Calculated properties

Crystal	System	Functional	Remark	Result
amorphous Ga-Zn oxide (Ga:Zn = 1:1)	O atom (bonded to 3 Ga; 3.98 Å from the defect) at interstitial H (charge -1; as H on metal; nearest metals Zn at 1.6 Å, Zn at 1.7 Å, Ga at 3.2 Å, Ga at 3.2 Å and Ga at 3.5 Å)	HSE06 on r2SCAN geometries	such values missed their lab check; a learned potential made the glass; usually not the lowest form at this charge; includes a lasting rearrangement of the glass	¹⁷O quadrupolar coupling constant C_Q 5.55 MHz
adsorbate-free Cu(100)	gain peak (mostly the antisymmetric C-H stretch of CH3 bonded to Si; the higher in wavenumber of 2 such) in the infrared difference spectrum (after less before, reacting groups only, field normal to the surface, 20 cm-1 line width) of the step SiMe3(NMe2) → SiMe3* + NMe2*, simulation cell of 1.0 nm²	r2SCAN+rVV10	such values missed their lab check in r2SCAN+rVV10; the product may have lower forms	harmonic normal-mode frequency 3066 cm-1